Computed values

PBEsol predicts that BiAuKRb (space group Ama2) has a calculated direct gap E$_{g}$,dir of 1.003 eV.
r2SCAN gives Cu$_{3}$SrBaO$_{5}$ (space group Amm2) (-1% (001) biaxial strain) a maximum first-shell O–neighbour separation r$_{max}$ of 2.028 angstrom and an ε$_{zz}$ (z normal to the (001) plane) of 0.831 %.
PET-OMAD-S (machine-learned potential) predicts that Al$_{2}$Ru (space group Cmcm) has a compression modulus of 164 GPa.
r2SCAN predicts that Ga$_{3}$Cu$_{2}$ (space group P$\bar{3}$m1) (+2.25% [0001] uniaxial strain) has a wavenumber of the lowest-lying optical phonon at the Brillouin zone centre (negative if imaginary) of 85.43 cm-1.
optB88-vdW gives Al$_{2}$GaCu$_{2}$ (space group P$\bar{3}$m1) a mean density of states in a window of roughly ±0.2 eV centred on E$_{F}$ of 0.326 states/eV per atom.
LDA predicts that RuFeSi$_{2}$ (space group P4/mmm) has a V/N of 11.2 Å^3/atom.
r2SCAN+D3(BJ) predicts that Bi$_{3}$SbS$_{4}$Br$_{4}$ (space group P1) (+1.2% (100) biaxial strain) has a length of lattice vector a of 6.306 angstrom, a lattice parameter b of 7.405 angstrom, a lattice constant c of 8.076 angstrom, a density of 5.860 g/cm3, an average nearest-neighbor distance of 2.707 angstrom and a distance from antimony to the closest atom in its first coordination shell of 2.473 angstrom.
r2SCAN gives Sr3SeTe2 (space group P-3m1) a hole effective mass m$_{h}$* harmonically averaged over directions of 0.425 m₀.